* clean Ir(111), ordered monolayer of the alcohol C18H38O (R-OH → RO* + ½ H2, R = octadecyl), packing density 5.24 molecules/nm², 1 per supercell: rev-vdW-DF2 (remark: this kind of calculation missed its lab check) monolayer thickness (top atom of the uncoated surface to top atom of the molecules, excluding H) 24.6 angstrom
* bare rutile GeO2(110), ordered monolayer of the alcohol C12H26O (R-OH → RO* + H*, R = dodecyl, H* on a surface anion), 2.8 molecules per nm², 1 per cell: rev-vdW-DF2 (remark: this kind of calculation missed its lab check; sensitive to the slab's thickness) monolayer thickness (top atom of the uncoated surface to top atom of the molecules, excluding H) 8.6 angstrom
* clean Ta(110), ordered monolayer of the sulfonic acid C8H18O3S (R-SO3H → RSO3* + ½ H2, R = octyl), packing density 5.21 molecules/nm², 2 per supercell: rev-vdW-DF2 (remark: this kind of calculation missed its lab check) monolayer thickness (top atom of the uncoated surface to top atom of the molecules, excluding H) 12.4 angstrom
* bare (110) surface of NiAl, ordered monolayer of the alcohol C18H38O (R-OH → RO* + ½ H2, R = octadecyl), packing density 3.46 molecules/nm², 2 per supercell: rev-vdW-DF2 (remark: this kind of calculation missed its lab check) monolayer thickness (top atom of the uncoated surface to top atom of the molecules, excluding H) 16.0 angstrom
* bare Nb(110), ordered monolayer of the thiol C18H38S (R-SH → RS* + ½ H2, R = octadecyl), 4.34 molecules per nm², 1 per cell: rev-vdW-DF2 (remark: this kind of calculation missed its lab check) monolayer thickness (top atom of the uncoated surface to top atom of the molecules, excluding H) 20.5 angstrom
* bare (100) surface of ZrN, ordered monolayer of the carboxylic acid C5H10O2 (R-COOH → RCOO* + ½ H2, R = butyl), packing density 3.82 molecules/nm², 2 per supercell: rev-vdW-DF2 (remark: this kind of calculation missed its lab check) monolayer thickness (top atom of the uncoated surface to top atom of the molecules, excluding H) 6.0 angstrom
* bare Cu(100), ordered monolayer of the alcohol C12H26O (R-OH → RO* + ½ H2, R = dodecyl), 5.26 molecules per nm², 2 per cell: rev-vdW-DF2 (remark: this kind of calculation missed its lab check) monolayer thickness (top atom of the uncoated surface to top atom of the molecules, excluding H) 14.6 angstrom
* clean Al(111), ordered monolayer of the amine C6H7N (R-NH2 → RNH2*, R = phenyl), packing density 4.15 molecules/nm², 2 per supercell: rev-vdW-DF2 (remark: this kind of calculation missed its lab check; not every molecule is bonded to the surface) monolayer thickness (top atom of the uncoated surface to top atom of the molecules, excluding H) 5.9 angstrom
* unpassivated (0001) face of hexagonal La2O3, ordered monolayer of the thiol C6H6S (R-SH → RS* + H*, R = phenyl, H* on a surface anion), packing density 4.99 molecules/nm², 2 per supercell: rev-vdW-DF2 (remark: this kind of calculation missed its lab check; includes a rearrangement of the surface) monolayer thickness (top atom of the uncoated surface to top atom of the molecules, excluding H) 5.6 angstrom
* bare (10-10) surface of GaN, ordered monolayer of the carboxylic acid C9H18O2 (R-COOH → RCOO* + H*, R = octyl, H* on a surface anion), packing density 4.06 molecules/nm², 2 per supercell: rev-vdW-DF2 (remark: this kind of calculation missed its lab check) monolayer thickness (top atom of the uncoated surface to top atom of the molecules, excluding H) 10.0 angstrom
* α-quartz SiO2(10-10) with 7.6 vicinal silanols per nm², ordered monolayer of the aminosilane C22H49NSi (O-H* + R-SiMe2(NMe2) → O-SiMe2R* + HNMe2, R = octadecyl), packing density 2.55 molecules/nm², 2 per supercell: rev-vdW-DF2 (remark: this kind of calculation missed its lab check) monolayer thickness (top atom of the uncoated surface to top atom of the molecules, excluding H) 13.4 angstrom
* clean Ni(111), ordered monolayer of the amine C8H19N (R-NH2 → RNH2*, R = octyl), packing density 5.5 molecules/nm², 2 per supercell: rev-vdW-DF2 (remark: this kind of calculation missed its lab check; not every molecule is bonded to the surface) monolayer thickness (top atom of the uncoated surface to top atom of the molecules, excluding H) 11.9 angstrom